Within r2SCAN, the (110) surface of TaNbRu2 [P4/mmm] (8.6 Å film) is found to have a work function of 4.69 eV.
tantalum digermanide(0001) surface [P6_222] (9.0 Å film) was studied in PBEsol, where its mean distance to the nearest neighbour equals 2.607 Å, its distance between the film's outermost nuclei equals 7.102 Å and its shortest distance between two atoms equals 2.557 Å.
SiGeO4(110) surface [C222_1] (5.0 Å film) was studied in PBEsol (remark: doubtful: the cells may differ in a second way, such as a distortion that only some of them made, so their differences needn't come from the stated change), where its surface energy equals 0.57 J/m².
Within PBEsol, V_O^{×} (site 1 of 3) in BaSr4O5 [Immm] (30-atom cell, from the pure elements) is found to have a formation energy of 6.40 eV.